DFT results

Within r2SCAN, β-BaP2O6 (temp. 300 K) is found to have an upper cut-off frequency enclosing 50% of the integrated spectral thermal conductivity κ(ω) of 74 1/cm and an upper cut-off frequency enclosing 90% of the integrated spectral thermal conductivity κ(ω) of 570 1/cm.